Simulation summary

When ZrVPd6 [P4/mmm] is calculated with r2SCAN meta-GGA, the EFG tensor eigenvalue V_zz for Zr is -0.08 ×10²¹ V/m², the EFG asymmetry parameter η at the Zr site is 0.00, the size of the Zr NMR quadrupolar coupling C_Q is 0.346 MHz, the highest Zr NQR frequency is 0.104 MHz, the EFG tensor eigenvalue V_zz for V is 0.26 ×10²¹ V/m² and the EFG asymmetry parameter η at the V site is 0.00. When HfV₂Se₆ (hafnium vanadium selenide) [C2/m] is calculated with r2SCAN+rVV10 (remark: metallic, and in good metals electrons carry most of the heat), the bulk/shear modulus ratio is 1.98, the longitudinal wave speed c_L is 3.13 km/s, the transverse sound velocity is 1.72 km/s, the average sound speed v_avg is 1.91 km/s, the Θ_D is 201 K and the minimal lattice thermal conductivity (k_min) is 0.46 W/(m·K). We ran r2SCAN+rVV10 on C22H14Br2F4N6O2Zn [C2] and found that its average volume of zinc atoms by Bader partitioning is 12.7 Å3, its average volume of carbon atoms by Bader partitioning is 9.1 Å3, its average volume of oxygen atoms by Bader partitioning is 18.9 Å3, its average volume of nitrogen atoms by Bader partitioning is 14.7 Å3, its average volume of hydrogen atoms by Bader partitioning is 5.7 Å3 and its average volume of bromine atoms by Bader partitioning is 37.7 Å3. We ran r2SCAN shifted to the HSE06 gap on Nb2O5 [C2] and found that its E_onset (direct absorption, α = 1/μm) is 3.89 eV, its calculated energy difference ΔE (absorption onset minus band gap) is 0.62 eV, its E_onset (direct absorption, α = 10/μm) is 3.96 eV, its linear absorption coefficient (direct transitions, 589 nm) is 0.00 per μm and its theoretical maximum power conversion efficiency of a 0.5 μm thick solar cell from direct absorption is 0.1 %. We ran r2SCAN meta-GGA on KLiHfF₆ (potassium lithium hafnium fluoride) [P3̄1c] and found that its m_e* in the ab plane is 0.72 m₀ and its m_e*[001] is 0.75 m₀. We ran r2SCAN shifted to the HSE06 gap on Cm4Zr3TiO14 [R-3m] and found that its n(0) is 2.11, its electronic dielectric constant is 4.47, its index of refraction n for 589 nm light is 2.16, its birefringence Δn at long wavelengths is 0.019, its double refraction for 589 nm light is 0.020 and its Abbe's number is 34. When Ba2ScTaSe6 [R-3m] is calculated with r2SCAN+rVV10, the interband transition threshold is 0.32 eV, the solar absorptance α_s (opaque) is 66 %, the visible light transmission (VLT) through a 10 nm film is 49 %, the hyperbolic bandwidth is 0.00 eV and the mean imaginary dielectric constant ε₂ due to interband transitions at wavelengths of 800 to 2500 nm is 6.6. We ran r2SCAN meta-GGA on ScZr₅Al₆ intermetallic [Immm] and found that its elastic tensor component C44 is 100 GPa, its elastic tensor component C55 is 40.7 GPa and its elastic tensor component C66 is 99.7 GPa.